Calculated properties

Q: What does rev-vdW-DF2 give for a bilayer of WSSe (S-W-Se from the bottom) on MoSSe (S-Mo-Se from the bottom) in AbA CaC stacking (sites lettered from the bottom, anions in capitals, strained to a common lattice) (remark: not checked against measurements)?
A: The out-of-plane potential difference (top minus bottom, in vacuum) is 1468.7 mV, the wavenumber of the rigid-layer shear mode is 16.7 cm⁻¹ and the interlayer breathing mode of rigid layers is 30.0 cm⁻¹.